With DFT (r2SCAN), we obtain for Y substituting for Sr (6-fold site) in Sr2MoO5 [C2/m] (1 in 8) a total spin moment ms of the cell of 1 μB and a maximum atom-resolved spin moment of 0.413 μB.
With r2SCAN+rVV10, we obtain for an O dopant on a F site in ordered ReO3-type FeZrF6 (16.7% O-doped) a total spin moment ms of the cell of 5 μB and a maximum atom-resolved spin moment of 4.222 μB.
Calculations on a Pt dopant on an Ir site in SrIr2O6 [P-31m] (1 out of 6) with hybrid DFT (HSE06) (remark: doubtful) yield a total spin moment ms of the cell of 3 μB and a maximum atom-resolved spin moment of 1.146 μB.
Calculations on a neutral O-site vacancy (6-fold site) in Mg6NiO8 [Fm-3m] (60 atoms per supercell) with PBEsol+SOC yield a total spin moment ms of the cell of 1.998 μB, a maximum atom-resolved spin moment of 0.353 μB and a largest absolute orbital contribution to an atom's magnetic moment of 0.024 μB.
With DFT (r2SCAN), we obtain for Cd substituting for In in In2GeSiO7 [Cm] (1 in 6) a total spin moment ms of the cell of 1 μB and a maximum atom-resolved spin moment of 0.167 μB.
With vdW-DF-C09, we obtain for a Rh dopant on a Sr site in tetragonal SrHfO3 (1 out of 6) a total spin moment ms of the cell of 3 μB and a maximum atom-resolved spin moment of 2.234 μB.
Calculations on Bi substituting for Mn in K2MnH6 [Fm-3m] (1 in 4) with DFT (r2SCAN) (remark: doubtful: the run may have ended in a false, metastable or unconverged electronic or spin state) yield a total spin moment ms of the cell of 8 μB.
Calculations on a neutral Y-site vacancy (site 4 of 4) in monoclinic Y4Al2O9 (60 atoms per supercell) with DFT (r2SCAN) yield a total spin moment ms of the cell of 3 μB and a maximum atom-resolved spin moment of 0.792 μB.
Calculations on a Re dopant on a S site in 2H-GaS (1 out of 16) with rVV10 yield a total spin moment ms of the cell of 3 μB and a maximum atom-resolved spin moment of 2.240 μB.
Calculations on a Si dopant on a Sb site (site 3 of 3) in ScGeSb3Te7 [P3m1] (1 out of 9) with r2SCAN+rVV10 (remark: doubtful: the moment doesn't fit the electron count, so bands are partly filled on this k-mesh) yield a total spin moment ms of the cell of 0.556 μB and a maximum atom-resolved spin moment of 0.090 μB.
With DFT (r2SCAN), we obtain for a neutral Ba-site vacancy in Ba2OsH6 [Fm-3m] (36 atoms per supercell) a total spin moment ms of the cell of 2 μB and a maximum atom-resolved spin moment of 0.495 μB.
With DFT (LDA), we obtain for P substituting for O in H4CdCN2OCl2 [P-1] (1 in 4) a total spin moment ms of the cell of 1 μB and a maximum atom-resolved spin moment of 0.826 μB.